{"compound": "YNbO4", "space_group": "P2/c", "system": "(001) surface, 7.9 Å film", "method": "PBEsol", "CBM depth below vacuum [eV]": 3.65}
{"compound": "Sn2Pt2S4Te3Se", "system": "sheet", "method": "PBEsol", "remark": "doubtful", "CBM depth below vacuum [eV]": 4.68}
{"compound": "MoTeSe", "space_group": "No. 12", "system": "free-standing 2D crystal, N = 2 layers", "method": "LDA", "CBM depth below vacuum [eV]": 4.01}
{"compound": "ZnSe", "system": "slab cut parallel to the (112̄0) plane, ~8 Å thick, outermost Se replaced by S", "method": "r2SCAN+D4+SOC", "CBM depth below vacuum [eV]": 3.66}
{"compound": "CoCl2", "space_group": "P-3m1", "system": "sheet, 2 layers", "method": "TPSS", "CBM depth below vacuum [eV]": 5.60}
{"compound": "SnSiGe2", "space_group": "Pmn21", "system": "(100) surface, 10.3 Å film, hydrogen-capped", "method": "PBEsol", "CBM depth below vacuum [eV]": 3.60}
{"compound": "stishovite (SiO2)", "space_group": "P42/mnm", "system": "(110) surface, 8.9 Å film", "method": "PBEsol", "CBM depth below vacuum [eV]": 4.25, "lab value": "SiO2 (amorphous): electron affinity = 0.9 eV (300 K, approximate)"}
{"compound": "In2SeS", "space_group": "P63mc", "system": "sheet, 1 layer", "method": "PBE+D3(BJ)", "remark": "doubtful", "CBM depth below vacuum [eV]": 4.56}
{"compound": "YScInN3", "space_group": "I4mm", "system": "(110) surface, 9.4 Å film", "method": "PBEsol", "CBM depth below vacuum [eV]": 2.87}
{"compound": "Sn₂ZrPtS₄Se₄", "system": "neutral Sn-on-Se antisite defect (Sn_Se) (next to 1 Pt and 2 Sn) in a sheet, 36-atom simulation cell", "method": "HSE06", "remark": "doubtful", "CBM depth below vacuum [eV]": 5.11}
{"compound": "SiP", "system": "neutral Si-on-P antisite (site 1 of 3) in a sheet, 36-atom cell", "method": "HSE06@PBE", "remark": "doubtful", "CBM depth below vacuum [eV]": 4.70}
{"compound": "TiSnS4", "space_group": "Imma", "system": "(110) surface, 10.0 Å film", "method": "PBEsol", "CBM depth below vacuum [eV]": 5.37}
{"compound": "Sn3Se2S4", "space_group": "P-1", "system": "sheet, 1 layer", "method": "PBE+D3(BJ)", "CBM depth below vacuum [eV]": 5.15}
{"compound": "ordered InP₀.₈Sb₀.₂", "space_group": "No. 160", "system": "(112̄0)-oriented surface, film thickness 4.2 Å", "method": "PBEsol", "CBM depth below vacuum [eV]": 3.66}
{"compound": "AgCuCl2", "space_group": "P3m1", "system": "(11-20) surface, 3.9 Å film", "method": "PBE", "CBM depth below vacuum [eV]": 3.71}
{"compound": "HgTe", "space_group": "P3221", "system": "(10-10) surface, 15.1 Å film", "method": "PBE+rVV10L", "CBM depth below vacuum [eV]": 4.34, "lab value": "HgTe (F-43m): electron affinity = 5.5 eV"}
{"compound": "hexagonal La₂O₃", "system": "(0001)-oriented surface, film thickness 6.2 Å", "method": "HSE06@PBE", "CBM depth below vacuum [eV]": 1.36, "lab value": "La2O3 (P-3m1): electron affinity = 1.9 eV"}
{"compound": "Bi5SbSe9", "system": "sheet", "method": "HSE06", "remark": "doubtful", "CBM depth below vacuum [eV]": 4.86}
{"compound": "Al5P2As3", "space_group": "Cm", "system": "(010) surface, 4.0 Å film", "method": "PBE", "CBM depth below vacuum [eV]": 3.68}
{"compound": "Al₂O₃", "space_group": "No. 148", "system": "(112̄0)-oriented surface, film thickness 4.8 Å", "method": "r2SCAN", "CBM depth below vacuum [eV]": 3.05, "lab value": "Al2O3 (phase not stated): electron affinity = 1.35 eV"}
{"compound": "NaCl", "system": "slab cut parallel to the (001) plane, ≈14-Å-thick layer", "method": "LDA", "CBM depth below vacuum [eV]": 1.49}
{"compound": "KCl", "system": "slab cut parallel to the (110) plane, ~9 Å thick, outermost K replaced by Na", "method": "PBEsol", "CBM depth below vacuum [eV]": 2.18}
{"compound": "HfSSe", "system": "neutral Hf vacancy in a sheet, 36-atom cell", "method": "WC", "remark": "doubtful", "CBM depth below vacuum [eV]": 6.01}
{"compound": "As₂Se₃", "system": "free-standing 2D crystal", "method": "RPBE+D3", "CBM depth below vacuum [eV]": 3.66}